According to r²SCAN, Ti5ZnAl2 (I4/mmm) has an absorption of a small sphere in water (400 to 700 nm) of 15 μm²/μm³ and an absorption of a small sphere in water (700 to 1350 nm) of 4.6 μm²/μm³.
According to r²SCAN, Ba2Ir2ZnSn3 (Cm) has an absorption of a small sphere in water (400 to 700 nm) of 21 μm²/μm³ and an absorption of a small sphere in water (700 to 1350 nm) of 7.2 μm²/μm³.